O12Sm5V2 (space group C2/m, monoclinic); r2SCAN+U shifted to the HSE06 gap; long-wavelength refractive index 2.28; high-frequency dielectric constant 5.20; n(589 nm) 1.98; optical birefringence (λ → ∞) 0.369; birefringence at a wavelength of 589 nm 1.330; photon energy at which the direct absorption coefficient reaches 1 μm⁻¹ 1.73 eV
B7FMg3O13 boracite; r2SCAN shifted to the HSE06 gap; long-wavelength refractive index 1.58; high-frequency dielectric constant 2.50; n(589 nm) 1.59; optical birefringence (λ → ∞) 0.020; birefringence at a wavelength of 589 nm 0.020; Abbe coefficient 99
alumina (Al2O3) (space group P21/c, monoclinic); r2SCAN shifted to the HSE06 gap; long-wavelength refractive index 1.68; high-frequency dielectric constant 2.83; n(589 nm) 1.70; optical birefringence (λ → ∞) 0.011; birefringence at a wavelength of 589 nm 0.011; Abbe coefficient 75 [measured: Al2O3 (R-3c): electronic permittivity 3.1 (single crystal, 300 K); Al2O3 (phase not stated): refractive index 1.76 (at 760 nm); Al2O3 (sapphire, R-3c): size of the birefringence 0.008 (single crystal, at 1053 nm)]
usovite-type Ba2CaCoF14V2; r2SCAN+U shifted to the HSE06 gap; long-wavelength refractive index 1.54; high-frequency dielectric constant 2.37; n(589 nm) 1.55; optical birefringence (λ → ∞) 0.019; birefringence at a wavelength of 589 nm 0.020; Abbe coefficient 78